Co₄Ni(121) surface in I4/m, Co₄Ni-terminated, with Co₄Ni beneath / r2SCAN meta-GGA / tensile surface stress averaged over directions 2.3 N/m